crystal & symmetry & system & functional & remark & result \\
\hline
pristine Ru(0001) & - & inhibitor layer of methanethiol (bound by MeSH → CH3S* + ½ H2), supercell area of 1.57 nm² & r²SCAN+rVV10 & this method missed its lab check on layers' densities and losses & differential reaction energy per molecule between coverages of 5.1 and 5.7 nm⁻² -1.53 eV; differential reaction energy per molecule between coverages of 5.7 and 6.3 nm⁻² -1.40 eV; differential reaction energy per molecule between coverages of 6.3 and 7 nm⁻² -0.52 eV \\
β-silicon nitride & - & complex of C at the Si position and O at an interstitial site, charge -1, spin 1/2, about C1 symmetry, nucleus: C with 1 O at 1.22 Å and 2 N at 1.42 to 1.43 Å, part of the defect, 3.2 Å from the atom with the most spin & DD-PBE0 on HSE06 geometries & this charge is never the stable one & carbon-13 contact hyperfine coupling -0.19 MHz; anisotropic ¹³C HFC A$_{aniso}$ (A∥ = A$_{iso}$ + 2A_aniso) 0.44 MHz; integrated spin magnetization in the atom's Voronoi volume 0.000 electrons \\
otherwise H-covered Si(110) & - & band of the wag of SiH2 bonded to Cl and Si (one mode per cell) at the reacting site before the step SiH2Cl* → SiH* + HCl(g) (at two bonded surface atoms (Si-SiH2Cl and Si-H)), 1.3 nm² cell & r²SCAN+rVV10 & not checked against measurements; this method's intensities are noisy on Si and Ge, and weak ones by twofold or more & out-of-plane IR intensity per cell 100 km/mol \\
bare Cu(111) vs. methylated amorphous SiO$_2$ standing in for SiOCH, σ(Si-CH$_3$) = 2.8 nm⁻², σ(OH) = 1.4 nm⁻² & - & initial uptake of RuO4 after the inhibitor pyridine (100 Pa; a full layer wherever it stays), at 10 Pa precursor & transition-state theory on rev-vdW-DF2//r²SCAN+rVV10 (no better than guessing on published processes) & this method missed its lab check on sticking probabilities; first steps on ideal surfaces, not a film's selectivity; one patch of a glass that a learned potential made; the slab may have a lower form; this approach missed its lab check on selectivity; uptake on Cu(111) is rough; uptake on SiOCH may be too low & log10 of the relative uptake rate on Cu(111) versus SiOCH at 150 °C 13.8; log10 of the relative uptake rate on Cu(111) versus SiOCH at 250 °C 11.9; log10 of the relative uptake rate on Cu(111) versus SiOCH at 350 °C 10.6 \\
cobalt (Co) & P6$_3$/mmc & isolated [10$\bar{1}$0] wire in vacuum, 0.43 nm in diameter,, 6 atoms per unit cell & RPBE on rescaled PBEsol geometries & this method missed its lab check on elements' work functions & Φ 3.90 eV \\
gas-phase DEA channel MoF$_2$(OH) + e⁻ → MoF$_2$ + OH⁻ & - & - & CCSD(T)//ωB97X-D3(BJ) & not checked against measurements & 0 K thermochemical threshold energy 2.67 eV \\
4H-SiC & P63mc & Zr on Si's site, in its lowest form at each charge & r2SCAN & not checked against measurements & P$_{min}$ (q = 0), lowest principal value of the elastic dipole tensor P$_{ij}$ (P > 0 for expansion) 11.4 eV; intermediate eigenvalue of the elastic dipole tensor in charge state 0 (positive for lattice expansion) 17.2 eV; P$_1$ in the 0 charge state (elastic dipole principal values ordered P$_1$ ≥ P$_2$ ≥ P$_3$, positive for dilatation of the crystal) 17.2 eV \\
amorphous In-Ga oxide (In:Ga = 3:1) & - & In atom (bonded to 6 O; 3.04 Å from the defect) at an O vacancy holding two H (charge +2; as one H on metal and a hydroxyl; the missing O was bonded to 1 In and 2 Ga; nearest metals Ga at 1.7 Å, Ga at 2.2 Å, In at 2.4 Å, In at 3.2 Å and Ga at 3.4 Å) & HSE06 on r²SCAN geometries & such values missed their lab check, which had only other elements; a learned potential made the glass; includes a lasting rearrangement of the glass & ¹¹⁵In NMR quadrupolar coupling parameter C_Q -219 MHz \\
Ta(NMe2)5 adsorbed on bare bixbyite In2O3(111) & - & associative (non-dissociative) adsorption at 0.56 nm⁻² & HSE06-D3//r²SCAN+rVV10 & not checked against measurements; partly dissociated, with a bond stretched by over 18% & adsorption energy E$_{ads}$ (negative = exothermic) -2.24 eV \\
gaseous ReOF2⁻ & - & triplet, anion of: difluorooxorhenium & ωB97X-D3(BJ) & a ground state's spin is unsure & R_Re–O 1.706 Å; central atom–ligand distance d(Re–F) 1.946 Å; F-Re-F bond angle 82 deg; angle subtended at Re by F and O 139 deg \\
germanium (Ge) & Fd$\bar{3}$m & bismuth on a germanium site at a coherent twin boundary (CTB) on (111), q = 0, with its own carrier (heavy-doping limit), referenced to the same site in the bulk & PBEsol on rescaled r²SCAN geometries (VASP) & not checked against measurements & relative energy of the site with local hexagonal stacking at a distance of 1.2 Å from the middle of the fault -0.072 eV; E$_{seg}$ (cubic stacking, 2.1 Å from the fault midplane) -0.035 eV \\
H-covered Pt(111) at a coverage of 11.2 H atoms/nm², starting from the clean surface & - & reaction 1/2 H2(g) → H(surface), cell area 0.80 nm² & r²SCAN+rVV10 & this method missed its lab check; r2SCAN+rVV10's magnetism here may be an artefact & mean ΔE$_{rxn}$ from zero up to this coverage -0.51 eV; ΔE$_r$ averaged over the coverage interval starting at 7.5 nm⁻² and ending at this coverage -0.43 eV \\